According to r2SCAN+rVV10, MeOH adsorbed on bare monoclinic ZrO2(-111) (coverage 0.75 per nm², intact) has a shortest bond length between an O atom of the adsorbate and an Zr atom of the surface of 2.26 Å, a H-bond distance (shortest), adsorbate O-H donor, H···O acceptor of 1.50 Å, a largest change in O–H bond distance upon adsorption of 0.078 Å, a largest change in C–O bond distance upon adsorption of 0.009 Å and a largest change in C–H bond distance upon adsorption of -0.008 Å.